DFT results

amorphous InGaZnO4, O atom (bonded to 2 Ga and 1 Zn; 3.26 Å from the defect) at an O vacancy (charge 0; the missing O was bonded to 1 In and 2 Zn; nearest metals Zn at 1.9 Å, In at 1.9 Å, Zn at 2.3 Å, Ga at 2.8 Å and Ga at 3.0 Å)
functional: DFT-r2SCAN
remark: such values missed their lab check; a learned potential made the glass
oxygen-17 quadrupolar coupling C_Q: 6.23 MHz
quadrupole asymmetry parameter η: 0.16

α-quartz silicon dioxide, Cu dopant on a Si site (CuSi), charge -1, spin 1, about C2 symmetry, nucleus: O with 1 Si at 1.59 Å and 1 Cu at 1.82 Å, 1.82 Å from the atom with the most spin, mean of 2 alike
functional: DFT-HSE06
p-orbital spin population in the atom's PAW sphere: 0.202 electrons